- CaBe2Ge2 (P4/nmm), (1 0 0) surface, 6.1-Å-thick slab: DFT-PBE mean distance to the nearest neighbour 2.491 Å, distance between the film's outermost nuclei 4.468 Å, shortest distance between two atoms 2.319 Å
- ZnSnN2 (R3m), (11-20) surface, 6.8 Å film: DFT-PBE mean distance to the nearest neighbour 1.996 Å, distance between the film's outermost nuclei 5.296 Å, shortest distance between two atoms 1.938 Å
- Cd2MgS3 (P3m1), (11-20) surface, 4.1-Å-thick slab: DFT-PBEsol mean distance to the nearest neighbour 2.409 Å, distance between the film's outermost nuclei 2.471 Å, shortest distance between two atoms 2.366 Å
- fluorite-type cobalt disilicide (Fm-3m), (1 1 1) surface, 12.4-Å-thick slab: DFT-PBE mean distance to the nearest neighbour 2.309 Å, distance between the film's outermost nuclei 10.61 Å, shortest distance between two atoms 2.294 Å
- iron, (110)-oriented slab, ~11 Å thick, outermost Fe replaced by Ir: DFT-PBEsol (remark: doubtful) mean distance to the nearest neighbour 2.398 Å, height between the outermost atoms 9.794 Å, distance from a replaced site to the nearest atom of the rest of the film 2.458 Å
- In3P2Sb (I-4m2), (100) surface, 4.4 Å film: DFT-PBE mean distance to the nearest neighbour 2.566 Å, distance between the film's outermost nuclei 5.176 Å, shortest distance between two atoms 2.502 Å
- FeSi-type cobalt monogermanide, (0 0 1) surface, 11.6-Å-thick slab: DFT-PBE mean distance to the nearest neighbour 2.373 Å, distance between the film's outermost nuclei 10.23 Å, shortest distance between two atoms 2.329 Å
- Ni2HgSi, (110)-oriented slab, thickness t ≈ 8 Å (ordered-cell indices), In substitution at the outermost Hg sites: DFT-PBE mean distance to the nearest neighbour 2.440 Å, height between the outermost atoms 6.987 Å, distance from a replaced site to the nearest atom of the rest of the film 2.959 Å
- NiFe (C2/m), (100) surface, 16.5 Å film: DFT-PBE mean distance to the nearest neighbour 2.485 Å, distance between the film's outermost nuclei 14.42 Å, shortest distance between two atoms 2.460 Å
- Nb2Se3 (P2_1/m), (0 1 0) surface, 6.9-Å-thick slab: DFT-PBE mean distance to the nearest neighbour 2.498 Å, distance between the film's outermost nuclei 6.228 Å, shortest distance between two atoms 2.417 Å
- WC-type molybdenum phosphide, (11-20) surface, 6.4-Å-thick slab: DFT-PBEsol mean distance to the nearest neighbour 2.390 Å, distance between the film's outermost nuclei 5.045 Å, shortest distance between two atoms 2.357 Å
- rhombohedral Bi2Se3 (R-3m), sheet, 2 layers: PBE+D3(BJ) mean distance to the nearest neighbour 2.902 Å, height between the outermost atoms 16.54 Å, mean spacing of the layers 9.528 Å